DFT results

A sheet of W2S3Se [Cm] (1 layer) was studied in rev-vdW-DF2 (remark: doubtful), where its IP equals 5.54 eV.
Within GGA-PBE, a (11$\bar{2}$0)-oriented surface of CuInPI [R3m] (10.3 Å thick film) is found to have an IP of 4.87 eV.
Within revTPSS, a (110)-oriented surface of zincblende SiGe [F$\bar{4}$3m] (7.8 Å thick hydrogen-passivated film) is found to have an IP of 4.65 eV.
A sheet of PtS2 [P-3m1] (2 layers) was studied in LAK, where its IP equals 5.86 eV.
Within r2SCAN+rVV10, a (100)-oriented surface of SiC [Pmma] (9.0 Å thick film) is found to have an IP of 4.47 eV. As measured, SiC (cubic, F-43m) has an ionisation energy of 7 eV (photoemission threshold).
Within PBE0@PBE, a (010)-oriented surface of In$_2$GaAlAs$_3$P [Cm] (4.1 Å thick film) is found to have an IP of 6.06 eV.
The (010) surface of Si2N2O [Cmc21] (8.3 Å film) was studied in HSE06@PBE, where its IP equals 7.49 eV.
Within PBEsol+D3(BJ), a (111)-oriented surface of antifluorite Mg$_2$Ge (7.4 Å thick film) is found to have an IP of 2.99 eV.
Within HSE, a (11$\bar{2}$0)-oriented surface of PbSnTe$_2$ [R$\bar{3}$m] (9.2 Å thick film) is found to have an IP of 4.94 eV.
The (11-20) surface of In3NPAs [P3m1] (7.9 Å film) was studied in r²SCAN, where its IP equals 5.30 eV.
Within GGA-PBE, the (11-20) surface of InGaMgO4 [R3m] (6.7 Å film) is found to have an IP of 6.16 eV.
Within HSE06@PBE, a (100)-oriented surface of GaAlN$_2$ [Pmn2$_1$] (6.3 Å thick film) is found to have an IP of 6.74 eV.
A (11$\bar{2}$0)-oriented surface of InGaZnO$_4$ [R3m] (8.3 Å thick film) was studied in GGA-PBE, where its IP equals 6.04 eV.
Within revPBE+D3(BJ), a sheet of Sn$_2$S$_3$Se [Pmc2$_1$] (2 layers thick) (remark: doubtful) is found to have an IP of 6.48 eV.
A sheet of 3R-MoTe$_2$ (3 layers thick) was studied in r2SCAN+rVV10 (remark: doubtful), where its IP equals 5.05 eV. Experimentally, MoTe2 (P63/mmc) has an ionisation energy of 4.9 eV ((0001) face, photoemission).
A (010)-oriented surface of BeCd$_4$Se$_2$Te$_3$ [Cm] (4.3 Å thick film) was studied in PBEsol+D3, where its IP equals 5.64 eV.
A neutral tellurium-on-selenium antisite defect (3-fold site) in a sheet of Bi$_4$Te$_3$Se$_3$ (simulation box of 20 atoms) was studied in RPBE+D3 (remark: doubtful), where its IP equals 5.56 eV.
A sheet of CuI [P4/nmm] (2 layers thick) was studied in PBE+D3(BJ), where its IP equals 4.65 eV. As measured, CuI (F-43m) has an ionisation energy of 6 eV (photoemission threshold).
A (10$\bar{1}$0)-oriented surface of MgLiP [P$\bar{6}$2m] (5.7 Å thick film) was studied in GGA-PBE, where its IP equals 3.94 eV.
Within r²SCAN, a sheet of AlF$_3$ is found to have an IP of 11.19 eV.
Within rev-vdW-DF2, a sheet of Pb4Te3Se (remark: doubtful) is found to have an IP of 4.35 eV.
A (11$\bar{2}$0)-oriented surface of LuF$_3$ [P$\bar{3}$m1] (5.8 Å thick film) was studied in PW91, where its IP equals 7.73 eV.
A (11$\bar{2}$0)-oriented surface of Mg$_3$ZnO$_4$ [P3m1] (8.2 Å thick film) was studied in r2SCAN+D4, where its IP equals 5.68 eV.
The (100) surface of OsSnS [Pmn21] (7.6 Å film) was studied in GGA-PBE, where its IP equals 4.30 eV.
Within GGA-PBE, a (010)-oriented surface of Sn$_2$SiGe$_3$ [Cm] (4.3 Å thick hydrogen-passivated film) is found to have an IP of 4.98 eV.
Within HSEsol, a (0001)-oriented surface of hexagonal Na$_3$Bi [P6$_3$/mmc] (19.2 Å thick film) is found to have an IP of 3.19 eV.
A sheet of Hf2Zr2S4TeSe3 was studied in HSEsol, where its IP equals 5.78 eV.
Within r²SCAN, a (11$\bar{2}$0)-oriented surface of WZ InAs (8.6 Å thick film) is found to have an IP of 5.34 eV. Experimentally, InAs (F-43m) has an ionisation energy of 5.31 eV (photothreshold).
The (110) surface of galena (PbS) [Fm-3m] (10.6 Å film) was studied in GGA-PBE, where its IP equals 4.35 eV. In experiments on PbS (Fm-3m), the ionisation energy is 5 eV (photoemission threshold).
Within PW91, a (11$\bar{2}$0)-oriented surface of In$_2$CO [P3m1] (7.4 Å thick film) is found to have an IP of 4.97 eV.
Within HSE06@PBE, a (111)-oriented surface of Li$_2$O [Fm$\bar{3}$m] (10.5 Å thick film) is found to have an IP of 5.16 eV.
A (110)-oriented surface of ZrPtGe [F$\bar{4}$3m] (10.8 Å thick film) was studied in HSE06@PBE, where its IP equals 4.06 eV.